According to r²SCAN, substitutional La on the Hf site in monoclinic hafnia (overall spin moment 1 μB when the defect charge is 0, 0 μB when it is -1) (remark: such energies were too low in their lab check) has an E<sub>em</sub> for electron capture at q = 0 (vertical, if radiative) of 3.23 eV.